compound	system	method	remark	most stable charge state for E_F at the valence band maximum of orthorhombic HfO2 [e]	stable charge state (E_F at CBM of orthorhombic HfO2) [e]
complex of one oxygen vacancy and 2 hydrogen atoms near the interface of orthorhombic-phase HfO2(100) on amorphous SiO2	depth into orthorhombic HfO2 from interface 1: 0.3 Å	TASK	one site in one model; shallow levels aren't counted; the passivant doesn't stay bonded at the defect; includes a wider rearrangement of the stack; its depth differs with its charge	4	0.00